First-principles data

DFT-r2SCAN predicts that W diffusion along the coincidence interface of Ru(0001) with bcc Ta(110) (matched at 6:5 surface cells, rotated by 19.5°, Ta strained by 0.2% and -1.8%) (remark: this method missed its lab check; an idealized interface; metastable, as the host can rebuild around the defect) has a migration barrier of the pair of substitutional W and a vacancy on Ru sites (along [2-1-10]) of 2.21 eV and a migration barrier of the pair of substitutional W and a vacancy on Ru sites (along [01-10]) of 2.43 eV.